Simulation summary

MnIr3 in I4/mmm; r2SCAN; maximum integrated spin magnetization within an atomic sphere 3.51 μB
Sn3P2Se6 in P-3; r²SCAN+rVV10; density of states at the Fermi level 0.011 per eV per atom